Task: estimate the r²SCAN result for NbRh4Ga5 in P4/mmm.
Answer: average QTAIM atomic volume of Nb 16.1 Å³, average QTAIM atomic volume of Rh 16.4 Å³ and average QTAIM atomic volume of Ga 11.9 Å³